interstitial H in amorphous In-Ga-Zn oxide (In:Ga:Zn = 2:1:2), 161-atom sample no. 7, Fermi level at the conduction band minimum, against ½H2 by HISS (remark: a learned potential made the glass; not checked against measurements; includes a lasting rearrangement of the glass) => most-stable-site formation energy (charge -1, OH plus two adjacent trapped electrons) -0.41 eV
electron-impact ion-pair formation from gas-phase CH2ClCH2Cl giving rearranged CH2ClCH2⁺ and Cl⁻, parent molecule: 1,2-dichloroethane by PBE0-D3(BJ)//ωB97X-D3(BJ) (remark: not checked against measurements) => Eth (thermochemical, 0 K) 7.65 eV
isolated neutral Pd–Sn atom pair, ΔE = E_pair − ΣE_atom, lowest electronic state identified by scalar-relativistic ωB97M-V (remark: not checked against measurements) => interatomic potential at 0.35 Å 8813.5 eV, interatomic potential at 0.4 Å 6077.5 eV, interatomic potential at 0.45 Å 4389.1 eV, interatomic potential at 0.5 Å 3267.9 eV, interatomic potential at 0.6 Å 1863.8 eV, interatomic potential at 0.7 Å 1067.5 eV
gaseous SiCl2(OH)⁺, singlet, cation of: dichloro(hydroxo)silicon by ωB97X-D3(BJ) => centre-to-ligand Si–Cl distance 1.938 Å, Si–O separation 1.566 Å, Cl-Si-Cl bond angle 121 degrees, smallest Cl–Si–O valence angle 117 degrees, largest ∠Cl–Si–O 122 degrees
perovskite BaTiO3, (001) film clamped to the lattice of SrRuO3, space group P4mm, pseudocubic axes a ≤ b by PBEsol (remark: not checked against measurements; the cell is polar, so this may be a frozen ferroelectric's response) => P_ion (formal charges) 27.1 μC/cm²
Rh [Fm-3m], O_{i}, most favorable site, O 4-fold coordinated to Rh, μ_O referenced to H2O consumed and H2 formed by RPBE on rescaled r2SCAN geometries (remark: the same calculation in r2SCAN missed its lab check on heats of solution) => solution energy without ZPE correction 3.79 eV, ZPE-corrected solution energy (ZPE from r2SCAN) 3.61 eV
O-covered Cu(111) surface (atomic O adlayer), 0.9 nm² of surface per periodic cell by RPBE//rev-vdW-DF2 (remark: the surface itself rearranges; at best metastable in rev-vdW-DF2) => integral formation energy per adsorbate at 8.9 nm⁻², referred to gaseous O2 -1.03 eV
C at the Σ5 (210)[001] symmetric tilt grain boundary in bcc Mo, one solute atom per 0.89 nm² by r2SCAN (remark: not checked against measurements) => E_seg^FS of an interstitial solute from bulk Mo, solute kept at its as-cleaved position (negative = bound) -2.21 eV
zinc blende InP, B_{In}, neutral, defect concentration 1 × 10²⁰ cm⁻³ by r2SCAN + T-matrix and Boltzmann transport (remark: this method missed its lab check) => phonon heat conductivity at a temperature of 200 K 35.4 W m-1 K-1, phonon heat conductivity at a temperature of 400 K 20.7 W m-1 K-1, phonon heat conductivity at a temperature of 600 K 14.5 W m-1 K-1
amorphous Al2O3 with 7.2 F per nm², with adsorbed N2, adsorbed without dissociation, 0.90/nm² by r2SCAN+rVV10 (remark: one small patch, and a learned potential made the glass; the surface is metastable, as it has a lower form) => adsorbate charge state from Bader charge analysis (net charge, electron gain negative) 0.00 e, vacuum level shift ΔE_vac due to adsorption -0.38 eV
CoSi2 [Fm-3m], copper impurity atoms dissolved, chemical-potential range limited by precipitation of the pure elements or by vacancies forming spontaneously, without other compounds as competing phases by optB86b-vdW on r2SCAN geometries (remark: not checked against measurements; a lower, disordered structure isn't counted; this route is in doubt) => equilibrium activation energy for diffusion by the interstitial mechanism, relative to its most stable site (Co-rich limit) 2.75 eV, equilibrium activation energy for diffusion by the interstitial mechanism, relative to its most stable site (Si-rich limit) 3.52 eV
vitreous Zr2Al2O7, reaction Zr-O + H2O → Zr-OH + H-O of one molecule with one Zr-O bond, scission of a representative 2.06 Å bond, with 8 O around the attacked zirconium and 3 Zr around the leaving oxygen, whose other bonds lie 111° and 121° from it by PBE0-D3(BJ) on r2SCAN+rVV10 geometries (remark: a learned potential made the glass; the attacked bond doesn't fully break) => calculated Γ-point electronic gap of the cell in the reaction's final state 5.84 eV
α-cristobalite SiO2(101) with a single-silanol density of 4.9 nm⁻², gain peak (mostly the O-H stretch of OH bonded to Si) in the infrared difference spectrum (after less before, reacting groups only, field normal to the surface, 20 cm-1 line width) of the step Hf-O-H* + ZrCl4 → Hf-O-ZrCl3* + HCl (earlier: HfCl4 binds at O-H and loses Cl as HCl, then H2O replaces the grafted group's Cl with OH, releasing HCl (three times)), cell covering 1.6 square nanometres by r2SCAN+rVV10 (remark: such values missed their lab check in r2SCAN+rVV10; the product may have lower forms) => harmonic frequency ω 3777 cm-1
polar orthorhombic (Pca21) Hf0.5Zr0.5O2 with Lu on 6.25% of the cation sites and Ta on 6.25% of the cation sites, stress-free, single Hf14Zr14Lu2Ta2O64 special quasirandom structure, collective polarization reversal through the Pbcm intermediate with oxygen crossing the cation planes by r2SCAN+rVV10 => mean anion–cation relative displacement 0.693 Å, average dynamical charge per anion along the switching path -2.03 e
ferroelectric orthorhombic ZrO2, Mo_{Zr} by DD-RSH-CAM => distance between Mo and its nearest neighbor O in the -1 charge state 2.06 Å, distance of the Mo atom from the lattice site, charge -1 0.26 Å, distance between Mo and its nearest neighbor O in the -2 charge state 2.08 Å, distance of the Mo atom from the lattice site, charge -2 0.44 Å, distance between Mo and its nearest neighbor O in the -4 charge state 2.10 Å, distance of the Mo atom from the lattice site, charge -4 0.75 Å
amorphous SiO2 with an amorphous Al2O3 overlayer, Al atom (bonded to 4 O at 1.75 to 1.81 Å; 4.8 Å into the amorphous Al2O3 from the interface) in a stack by HSE06 ΔSCF (remark: atoms' shifts narrowly missed their lab check; one small model of the interface; the frozen core made Al's shifts 12% off in test molecules) => ΔBE(Al 2p) vs. the amorphous Al2O3 interior mean 0.33 eV
W [Im-3m], Mo_W at the 71° mixed 1/2⟨111⟩ dislocation, Burgers vector b = 1/2⟨111⟩, ξ = ⟨111⟩, glide on (110), linear defect density of 1 per 8.2 Å by PBEsol => bulk value of the shortest Mo bond length 2.73 Å, Löwdin partial charge of Mo in bulk material 0.15 e
elementary step CH3OH* + Cl* → CH3O* + HCl* on Co(0001) by rev-vdW-DF2 => oxygen-hydrogen distance in the activated complex (bond being broken) 1.99 Å, H–Cl distance in the transition state, forming bond 1.33 Å, TS imaginary mode frequency with a frozen slab (absolute value) 179 cm-1, net Bader charge of the adsorbate at the transition state -0.60 e, ZPE correction to Ea,fwd -0.15 eV
ordered Hf0.5Zr0.5O2 [Cmmm], Ta_{Hf} by HSE06 (remark: spin-orbit coupling matters here, and is left out; less sure for a partly filled d or f shell; a charge may not be stable; the carriers may be the host's own; the host's gap may be too narrow; this method missed its lab check) => transition level ε(3-/0) measured from the VBM 5.14 eV, transition level ε(3-/0) measured down from the CBM 0.18 eV
amorphous In-Ga-Zn oxide (In:Ga:Zn = 1:3:6), Ga atom (bonded to 5 O at 1.88 to 2.05 Å), defect-free, quenched sample 2 by r2SCAN with semicore states (remark: such values missed their lab check; a learned potential made the glass) => NQCC C_Q for Ga-71 18.7 MHz
single water molecule incorporated molecularly or as two hydroxyl groups in melt-quenched amorphous InGaZnO4 (3 K/ps), at a site beside a void where it rests at charge 0 as two hydroxyls, with O bonded to Ga at 1.90 Å, In at 2.29 Å, and O bonded to Ga at 1.99 Å, Ga at 2.05 Å, Zn at 2.21 Å, Fermi level at the conduction band minimum, against water vapour by DD-PBE0 (remark: a learned potential made the glass; not checked against measurements, and a related check on crystals missed; without dispersion; one site in one model) => E^f (q = 0) -0.85 eV
Si(001) 2×1 surface, H-terminated away from the reaction site, with one C atom immediately beneath the site, reaction Cl* + H* → HCl(g) (recombinative desorption) at the two atoms of one dimer (Si-Cl and Si-H), cell cross-section 2.36 nm² parallel to the surface by rev-vdW-DF2//r2SCAN+rVV10 (remark: not checked against measurements) => ΔE_rxn (separated products) 2.90 eV, ΔE_rxn (adsorbed products, before desorption) 2.62 eV, product desorption energy 0.28 eV
Al0.75Sc0.25N (wurtzite), O content 6.25% of anion sites, compensating cation vacancies 2.08% of cation sites, stress-free, one Al35Sc12N45O3 SQS, homogeneous ferroelectric reversal along the path through the layered-hexagonal nonpolar reference by PBEsol (remark: not checked against measurements) => energy barrier for polarization reversal 92.5 meV per formula unit, energy offset of the reversed-polarization state from the starting state, without dopant migration 9.2 meV per formula unit
hydroxylated rutile SnO2 (110) surface with terminal and bridging OH densities of 4.7 and 4.7 nm⁻² respectively, reaction O-InMe2* + H2O → O-InMe(OH)* + CH4 (co-reactant's ligand exchange; following O-H* + InMe3 → O-InMe2* + CH4; the grafted In is bonded to one O and one OH of the surface), cell cross-section 1.29 nm² parallel to the surface by transition-state theory on ωB97M-V//r2SCAN+rVV10 (remark: r2SCAN+rVV10 missed its lab check on barriers; a lower path may exist; sensitive to the slab's thickness) => log10[k(300 °C)/s⁻¹], starting from the adsorbed state 3.7, log10[k(400 °C)/s⁻¹], starting from the adsorbed state 5.1